First-principles data

[HSE] Ir₅Rh₄(001) surface (Immm, #71), 22.8 Å thick film: work function Φ = 5.61 eV
[HSE] tricobalt boride (Co₃B) (Pnma, #62), (100) face, 10.2 Å thick film: work function Φ = 4.15 eV
[WC] D019 Co₃Mo(0001) surface, 8.1 Å thick film: work function Φ = 4.87 eV
[r²SCAN] Ga₃MgNi₄(10-10) surface (R-3m, #166), 4.7 Å thick film (remark: doubtful: the cells may differ in a second way, such as a distortion that only some of them made, so their differences needn't come from the stated change): work function Φ = 3.89 eV
[HSE] Ba2In3Bi2 (C2/m), (100) surface, 5.8 Å film (remark: doubtful: the k-mesh, or the interpolation on it, may be too coarse): work function Φ = 3.15 eV
[r²SCAN] CrP4 (C2/c), (001) surface, 10.6 Å film (remark: doubtful): work function Φ = 4.92 eV
[HSE] ordered LaGa₀.₅Al₂.₅(010) surface (Amm2, #38), 13.2 Å thick film: work function Φ = 3.45 eV
[r²SCAN] AgO₈ScTe₂(100) surface (Cmmm, #65), 10.1 Å thick film: work function Φ = 7.00 eV